Formula & Method & Remark & Adatom–O bond length (shortest) at the most stable site [Å] & Perpendicular height over the clean surface's highest atom, in the most favorable site [Å] & Bader charge at the preferred adsorption site [e] & Absolute Hirshfeld spin moment of the adatom at its most stable site [Bohr magnetons] \\
\hline
single Hf atom on pristine α-Al$_{2}$O$_{3}$(0001) & r²SCAN+rVV10 & the adatom is metastable, as it's lower once it enters or rearranges the surface & 2.00 & 1.31 & 1.44 & 0.00 \\